Calculated properties

At the r2SCAN level, CuPt-ordered Ga0.5Al0.5As shows a vibrational contribution to the free energy at 50 K of 39 meV atom⁻¹, a vibrational contribution to the free energy at 100 K of 36 meV atom⁻¹, a vibrational contribution to the free energy at 200 K of 20 meV atom⁻¹, a vibrational contribution to the free energy at 298 K of -6 meV atom⁻¹, a vibrational contribution to the free energy at 600 K of -126 meV atom⁻¹ and a vibrational contribution to the free energy at 1000 K of -345 meV atom⁻¹.

At the r2SCAN+rVV10 level, orthorhombic iodyl fluoride (P212121) shows a vibrational contribution to the free energy at 50 K of 60 meV atom⁻¹, a vibrational contribution to the free energy at 100 K of 57 meV atom⁻¹, a vibrational contribution to the free energy at 200 K of 45 meV atom⁻¹, a vibrational contribution to the free energy at 298 K of 24 meV atom⁻¹, a vibrational contribution to the free energy at 600 K of -77 meV atom⁻¹ and a vibrational contribution to the free energy at 1000 K of -267 meV atom⁻¹.

At the r2SCAN level, Rh2O3(II)-type indium sesquioxide shows a vibrational contribution to the free energy at 50 K of 60 meV atom⁻¹, a vibrational contribution to the free energy at 100 K of 59 meV atom⁻¹, a vibrational contribution to the free energy at 200 K of 49 meV atom⁻¹, a vibrational contribution to the free energy at 298 K of 31 meV atom⁻¹, a vibrational contribution to the free energy at 600 K of -60 meV atom⁻¹ and a vibrational contribution to the free energy at 1000 K of -237 meV atom⁻¹.

According to r2SCAN, luzonite (Cu3AsS4) has a vibrational contribution to the free energy at 50 K of 36 meV atom⁻¹, a vibrational contribution to the free energy at 100 K of 33 meV atom⁻¹, a vibrational contribution to the free energy at 200 K of 15 meV atom⁻¹, a vibrational contribution to the free energy at 298 K of -12 meV atom⁻¹, a vibrational contribution to the free energy at 600 K of -139 meV atom⁻¹ and a vibrational contribution to the free energy at 1000 K of -365 meV atom⁻¹.

According to r2SCAN+rVV10, monoclinic ordered Hg0.5Zn0.5Te (Cm) has a vibrational contribution to the free energy at 50 K of 17 meV atom⁻¹, a vibrational contribution to the free energy at 100 K of 8 meV atom⁻¹, a vibrational contribution to the free energy at 200 K of -24 meV atom⁻¹, a vibrational contribution to the free energy at 298 K of -68 meV atom⁻¹, a vibrational contribution to the free energy at 600 K of -247 meV atom⁻¹ and a vibrational contribution to the free energy at 1000 K of -544 meV atom⁻¹.

At the r2SCAN level, tetragonal Zr2Sb (I4/mmm) shows a vibrational contribution to the free energy at 50 K of 27 meV atom⁻¹, a vibrational contribution to the free energy at 100 K of 23 meV atom⁻¹, a vibrational contribution to the free energy at 200 K of 2 meV atom⁻¹, a vibrational contribution to the free energy at 298 K of -30 meV atom⁻¹, a vibrational contribution to the free energy at 600 K of -171 meV atom⁻¹ and a vibrational contribution to the free energy at 1000 K of -417 meV atom⁻¹.

At the r2SCAN level, cubic disodium tungstate (Fd-3m) shows a vibrational contribution to the free energy at 50 K of 64 meV atom⁻¹, a vibrational contribution to the free energy at 100 K of 62 meV atom⁻¹, a vibrational contribution to the free energy at 200 K of 50 meV atom⁻¹, a vibrational contribution to the free energy at 298 K of 31 meV atom⁻¹, a vibrational contribution to the free energy at 600 K of -66 meV atom⁻¹ and a vibrational contribution to the free energy at 1000 K of -249 meV atom⁻¹.

At the r2SCAN level, tetragonal SmZn12 (I4/mmm) shows a vibrational contribution to the free energy at 50 K of 24 meV atom⁻¹, a vibrational contribution to the free energy at 100 K of 19 meV atom⁻¹, a vibrational contribution to the free energy at 200 K of -4 meV atom⁻¹, a vibrational contribution to the free energy at 298 K of -39 meV atom⁻¹, a vibrational contribution to the free energy at 600 K of -189 meV atom⁻¹ and a vibrational contribution to the free energy at 1000 K of -447 meV atom⁻¹.

At the r2SCAN+U level, rhombohedral CrNb3(PO4)6 (R3) shows a vibrational contribution to the free energy at 50 K of 94 meV atom⁻¹, a vibrational contribution to the free energy at 100 K of 93 meV atom⁻¹, a vibrational contribution to the free energy at 200 K of 86 meV atom⁻¹, a vibrational contribution to the free energy at 298 K of 73 meV atom⁻¹, a vibrational contribution to the free energy at 600 K of 1 meV atom⁻¹ and a vibrational contribution to the free energy at 1000 K of -144 meV atom⁻¹.

According to r2SCAN+rVV10, Ag2SnTeSe2 (Cmc21) has a vibrational contribution to the free energy at 50 K of 18 meV atom⁻¹, a vibrational contribution to the free energy at 100 K of 9 meV atom⁻¹, a vibrational contribution to the free energy at 200 K of -24 meV atom⁻¹, a vibrational contribution to the free energy at 298 K of -68 meV atom⁻¹, a vibrational contribution to the free energy at 600 K of -247 meV atom⁻¹ and a vibrational contribution to the free energy at 1000 K of -544 meV atom⁻¹.

At the r2SCAN+U level, cubic Ca3Cr2Ti3O12 (Ia-3d) shows a vibrational contribution to the free energy at 50 K of 71 meV atom⁻¹, a vibrational contribution to the free energy at 100 K of 70 meV atom⁻¹, a vibrational contribution to the free energy at 200 K of 63 meV atom⁻¹, a vibrational contribution to the free energy at 298 K of 48 meV atom⁻¹, a vibrational contribution to the free energy at 600 K of -31 meV atom⁻¹ and a vibrational contribution to the free energy at 1000 K of -191 meV atom⁻¹.

At the r2SCAN level, Ba2LaPaO6 (P21/c) shows a vibrational contribution to the free energy at 50 K of 43 meV atom⁻¹, a vibrational contribution to the free energy at 100 K of 40 meV atom⁻¹, a vibrational contribution to the free energy at 200 K of 23 meV atom⁻¹, a vibrational contribution to the free energy at 298 K of -2 meV atom⁻¹, a vibrational contribution to the free energy at 600 K of -122 meV atom⁻¹ and a vibrational contribution to the free energy at 1000 K of -338 meV atom⁻¹.

At the r2SCAN level, monoclinic NaTl3Cu4Te2O12 (C2/m) shows a vibrational contribution to the free energy at 50 K of 56 meV atom⁻¹, a vibrational contribution to the free energy at 100 K of 52 meV atom⁻¹, a vibrational contribution to the free energy at 200 K of 37 meV atom⁻¹, a vibrational contribution to the free energy at 298 K of 14 meV atom⁻¹, a vibrational contribution to the free energy at 600 K of -95 meV atom⁻¹ and a vibrational contribution to the free energy at 1000 K of -295 meV atom⁻¹.

According to r2SCAN, monoclinic Rb2KYF6 has a vibrational contribution to the free energy at 50 K of 33 meV atom⁻¹, a vibrational contribution to the free energy at 100 K of 27 meV atom⁻¹, a vibrational contribution to the free energy at 200 K of 6 meV atom⁻¹, a vibrational contribution to the free energy at 298 K of -26 meV atom⁻¹, a vibrational contribution to the free energy at 600 K of -167 meV atom⁻¹ and a vibrational contribution to the free energy at 1000 K of -412 meV atom⁻¹.

At the r2SCAN+rVV10 level, monoclinic C6H4Cl2N2NiO (P2/c) shows a vibrational contribution to the free energy at 50 K of 167 meV atom⁻¹, a vibrational contribution to the free energy at 100 K of 166 meV atom⁻¹, a vibrational contribution to the free energy at 200 K of 160 meV atom⁻¹, a vibrational contribution to the free energy at 298 K of 148 meV atom⁻¹, a vibrational contribution to the free energy at 600 K of 91 meV atom⁻¹ and a vibrational contribution to the free energy at 1000 K of -26 meV atom⁻¹.

At the r2SCAN level, tetragonal PdInTaO6 (P42nm) shows a vibrational contribution to the free energy at 50 K of 70 meV atom⁻¹, a vibrational contribution to the free energy at 100 K of 68 meV atom⁻¹, a vibrational contribution to the free energy at 200 K of 60 meV atom⁻¹, a vibrational contribution to the free energy at 298 K of 44 meV atom⁻¹, a vibrational contribution to the free energy at 600 K of -38 meV atom⁻¹ and a vibrational contribution to the free energy at 1000 K of -203 meV atom⁻¹.

According to r2SCAN, olivine Tm2ZnS4 has a vibrational contribution to the free energy at 50 K of 35 meV atom⁻¹, a vibrational contribution to the free energy at 100 K of 31 meV atom⁻¹, a vibrational contribution to the free energy at 200 K of 12 meV atom⁻¹, a vibrational contribution to the free energy at 298 K of -16 meV atom⁻¹, a vibrational contribution to the free energy at 600 K of -146 meV atom⁻¹ and a vibrational contribution to the free energy at 1000 K of -377 meV atom⁻¹.

At the r2SCAN+U level, Ba3MnTi2O9 (P63mc) shows a vibrational contribution to the free energy at 50 K of 60 meV atom⁻¹, a vibrational contribution to the free energy at 100 K of 59 meV atom⁻¹, a vibrational contribution to the free energy at 200 K of 49 meV atom⁻¹, a vibrational contribution to the free energy at 298 K of 31 meV atom⁻¹, a vibrational contribution to the free energy at 600 K of -61 meV atom⁻¹ and a vibrational contribution to the free energy at 1000 K of -239 meV atom⁻¹.

According to r2SCAN, hexagonal BaSn3 (P63/mmc) has a vibrational contribution to the free energy at 50 K of 13 meV atom⁻¹, a vibrational contribution to the free energy at 100 K of 4 meV atom⁻¹, a vibrational contribution to the free energy at 200 K of -31 meV atom⁻¹, a vibrational contribution to the free energy at 298 K of -77 meV atom⁻¹, a vibrational contribution to the free energy at 600 K of -264 meV atom⁻¹ and a vibrational contribution to the free energy at 1000 K of -573 meV atom⁻¹.

According to r2SCAN, orthorhombic Sr2CaF6 (Immm) has a vibrational contribution to the free energy at 50 K of 42 meV atom⁻¹, a vibrational contribution to the free energy at 100 K of 40 meV atom⁻¹, a vibrational contribution to the free energy at 200 K of 28 meV atom⁻¹, a vibrational contribution to the free energy at 298 K of 6 meV atom⁻¹, a vibrational contribution to the free energy at 600 K of -103 meV atom⁻¹ and a vibrational contribution to the free energy at 1000 K of -307 meV atom⁻¹.

At the r2SCAN level, RhRuF6 (R-3) shows a vibrational contribution to the free energy at 50 K of 60 meV atom⁻¹, a vibrational contribution to the free energy at 100 K of 58 meV atom⁻¹, a vibrational contribution to the free energy at 200 K of 49 meV atom⁻¹, a vibrational contribution to the free energy at 298 K of 31 meV atom⁻¹, a vibrational contribution to the free energy at 600 K of -59 meV atom⁻¹ and a vibrational contribution to the free energy at 1000 K of -236 meV atom⁻¹.

According to r2SCAN+U, rhombohedral CoGeF6 (R-3) has a vibrational contribution to the free energy at 50 K of 59 meV atom⁻¹, a vibrational contribution to the free energy at 100 K of 58 meV atom⁻¹, a vibrational contribution to the free energy at 200 K of 47 meV atom⁻¹, a vibrational contribution to the free energy at 298 K of 29 meV atom⁻¹, a vibrational contribution to the free energy at 600 K of -64 meV atom⁻¹ and a vibrational contribution to the free energy at 1000 K of -244 meV atom⁻¹.

According to r2SCAN+rVV10, rhombohedral magnesium gallium selenide (R-3m) has a vibrational contribution to the free energy at 50 K of 31 meV atom⁻¹, a vibrational contribution to the free energy at 100 K of 26 meV atom⁻¹, a vibrational contribution to the free energy at 200 K of 6 meV atom⁻¹, a vibrational contribution to the free energy at 298 K of -25 meV atom⁻¹, a vibrational contribution to the free energy at 600 K of -163 meV atom⁻¹ and a vibrational contribution to the free energy at 1000 K of -405 meV atom⁻¹.

According to r2SCAN+rVV10, tetragonal AuAl5Te8 (P-42m) has a vibrational contribution to the free energy at 50 K of 29 meV atom⁻¹, a vibrational contribution to the free energy at 100 K of 22 meV atom⁻¹, a vibrational contribution to the free energy at 200 K of -2 meV atom⁻¹, a vibrational contribution to the free energy at 298 K of -38 meV atom⁻¹, a vibrational contribution to the free energy at 600 K of -188 meV atom⁻¹ and a vibrational contribution to the free energy at 1000 K of -447 meV atom⁻¹.